Calculated properties

the reaction Ru(chd)(CO)3* + O* → Ru(cyclo[CH2CHCHCHCHCH])(CO)3* + OH* on Ru(0001), chd: 1,3-cyclohexadiene by harmonic transition-state theory on optB88-vdW//rev-vdW-DF2 (remark: the same calculation in rev-vdW-DF2 missed its lab check on barriers) → log10 of the forward rate constant in s⁻¹ (200 °C, per site at unit coverages) -4.3, log10 of the forward rate constant in s⁻¹ (300 °C, per site at unit coverages) -1.3, log10 of the forward rate constant in s⁻¹ (400 °C, per site at unit coverages) 0.8, log10 of the backward rate constant in s⁻¹ (300 °C, per site at unit coverages) 0.0
the reaction MoCp2Cl2* + O* → MoCpCl2* + cyclo[CH(O)CHCHCHCH]* on Mo(110) by harmonic transition-state theory on optB88-vdW//rev-vdW-DF2 (remark: the same calculation in rev-vdW-DF2 missed its lab check on barriers; the barrier may be far too high, as the path may not begin at the reactant's lowest pose; only an estimate, as no saddle converged; further bonds break past the saddle) → log10 of the forward rate constant in s⁻¹ (200 °C, per site at unit coverages) 2.2, log10 of the forward rate constant in s⁻¹ (300 °C, per site at unit coverages) 4.0, log10 of the forward rate constant in s⁻¹ (400 °C, per site at unit coverages) 5.3, log10 of the backward rate constant in s⁻¹ (300 °C, per site at unit coverages) -6.2